Computed values

A (110) slab of Fe4ZnGa intermetallic in C2/m (slab thickness = 7.0 Å) was studied in DFT-PBEsol, where its average DOS within approximately ±0.2 eV of the Fermi level equals 0.714 states/eV per atom, its degree of spin polarisation around EF equals -24.19 % and its largest local magnetic moment (spin contribution) equals 2.323 μB.
ordered Hf0.2Ti0.8N (110) in I4/mmm (slab thickness = 4.3 Å) was studied in DFT-HSE06 (remark: doubtful), where its average DOS within approximately ±0.2 eV of the Fermi level equals 0.387 states/eV per atom.
The (110) surface of Mg4La5Al in P4/mmm (5.5 Å film) was studied in DFT-r2SCAN, where its average DOS within approximately ±0.2 eV of the Fermi level equals 1.379 states/eV per atom.
Within DFT-PBEsol, a (001) slab of Y2Pt6Al intermetallic in C2/m (slab thickness = 12.0 Å) is found to have an average DOS within approximately ±0.2 eV of the Fermi level of 0.457 states/eV per atom.
A (111) slab of VCr intermetallic in Fd-3m (slab thickness = 6.6 Å) was studied in DFT (LDA), where its average DOS within approximately ±0.2 eV of the Fermi level equals 1.105 states/eV per atom.
Within DFT-PBEsol, a (10-10) slab of diindium selenide (In2Se) in P-3m1 (slab thickness = 10.5 Å) is found to have an average DOS within approximately ±0.2 eV of the Fermi level of 0.227 states/eV per atom.
titanium vanadium selenide (TiV2Se6) in C2/m was studied in rVV10, where its average DOS within approximately ±0.2 eV of the Fermi level equals 0.401 states/eV per atom, its degree of spin polarisation around EF equals 33.94 %, its Hill-averaged shear modulus GH equals 16.63 GPa, its Hill-averaged Young's modulus equals 43.20 GPa, its largest local magnetic moment (spin contribution) equals 1.053 μB and its VRH Poisson's ratio equals 0.299.
Within DFT-r2SCAN, a (110) slab of Zr3Ti2Ag intermetallic in P4/mmm (slab thickness = 10.8 Å) is found to have an average DOS within approximately ±0.2 eV of the Fermi level of 1.316 states/eV per atom.